Simulation summary

| Formula | Symmetry | Case | Functional | Computed max. energy gap near E_F [eV] | Computed ε(lowest unoccupied) − ε(highest occupied) [eV] |
|---|---|---|---|---|---|
| BeAg2SiS4 | I-4 | - | optB86b-vdW | 2.156 | 2.156 |
| InGeS3 | - | sheet | r2SCAN | 2.133 | 2.133 |